crystal & symmetry & system & functional & result \\
\hline
Ta$_{11}$AuLu$_{4}$O$_{36}$ & P-1 & - & r²SCAN & modulus of rigidity (G) 89 GPa; elastic modulus 224 GPa \\
CuNa$_{4}$Cl$_{5}$ & C2/m & - & derived from HSE06, and from the study of self-trapping (r²SCAN, with the carrier's self-interaction removed), with any spin-orbit correction & calculated bandgap with any SOC correction, minus the depth of the hole polaron level 2.23 eV \\
Ca$_{2}$BeSeO$_{4}$F$_{4}$ & I-4m2 & - & r²SCAN & net spin moment 0.0 μB/atom \\
Th$_{2}$N$_{2}$Te & I4/mmm & - & HSE06 with spin-orbit coupling where it matters, averaged at 300 K, over all directions & average hole effective mass (HSE06) 0.36 mₑ \\
Ga$_{2}$Ca$_{3}$As$_{2}$S$_{2}$ & R-3m & - & r²SCAN & average volume per atom 23 A^3/atom \\
HfCuNSe & R-3m & - & HSE06 & calculated smallest direct band-gap energy E$_{g}$,dir 2.05 eV; calculated density 9.15 g/cm³ \\
MgZn13P4Se8 & P-42m & - & r²SCAN+rVV10 & calculated density 5.01 g/cm³; formation energy with respect to competing phases 35 meV per atom; energy of cohesion 2.91 eV atom⁻¹ \\
ScOF & C2/m & - & r²SCAN+rVV10 & net spin moment 0.0 μB/atom \\
Rb2AgFeF6 & Fm-3m & - & r²SCAN+U & ΔH$_{f}$ -2.6 eV atom⁻¹ \\
Nb2VC2 & C2/m & - & r²SCAN & average volume per atom 12 A^3/atom \\
In$_{2}$Be$_{15}$Mg$_{7}$Te$_{24}$ & P1 & carriers: both & HSE06 without spin-orbit coupling, at 300 K & DOS mass of electrons m$_{de}$ (HSE06 w/o SOC) 1.46 mₑ; valence-band DOS mass m$_{d}$* (HSE06 without SOC) 0.74 mₑ \\
ZrSc$_{3}$C$_{3}$ & I4$_{1}$32 & H$_{i}$ & PBEsol & binding energy of a single interstitial H atom 1.37 eV; ΔV$_{rel}$(H_i) -2.0 Å³; change in the cell's net magnetic moment due to a single hydrogen interstitial -0.93 μB \\
alpha′-InAg$_{3}$ & - & - & r²SCAN & net spin moment 0.0 μB/atom \\
AlInZnO$_{4}$ & Cmcm & - & HSE06 & net spin moment 0.0 μB/atom \\
CuIr$_{2}$B$_{2}$ & P-3m1 & - & r²SCAN & net spin moment 0.0 μB/atom \\
BiSrO$_{3}$(010) & P2$_{1}$/c & against: water & G0W0@r²SCAN, with the vacuum from r²SCAN & G0W0 ionization potential 5.43 eV; electron affinity from one-shot GW 4.19 eV \\